Calculated properties

Al1 F32 Ge1 Li1 Mg1 Zn12(131) surface [No. 1] by r2SCAN+rVV10 -> surface energy 0.71 J/m2
Al1 Co3 Zr2 [No. 212] by r²SCAN -> bulk modulus 134 GPa
Bi2O3 [Ia-3] by r2SCAN+rVV10 -> net moment 0.00 μB/atom
Ge4 Zr5 [No. 146] by r²SCAN -> bulk modulus 120 GPa
O6 Ra4 Ru1 [No. 139] by r²SCAN -> energy of formation -2.29 eV/atom
Cd5 O1 S4 [No. 119] by r²SCAN -> volume 23.1 Å³/atom
Ge2 Ni4 Sc1(211) surface [No. 136], no spin by r²SCAN -> work function 4.51 eV
Au1 Cs17 Pr18 S36 [No. 38] by HSEsol -> volume 31.0 Å³/atom
As1 Ge2 Mg10 N39 Si18 Zn10 [No. 1] by r²SCAN -> shear modulus 113 GPa, Young's modulus 283 GPa
Al8 Co1 Fe2(11-1) surface [No. 12] by r²SCAN -> work function 4.33 eV
O5 Ta2 [No. 139] by r2SCAN+rVV10 -> net moment 0.00 μB/atom
O5 Si1 V2 [No. 70] by r2SCAN+U -> computed band gap 1.42 eV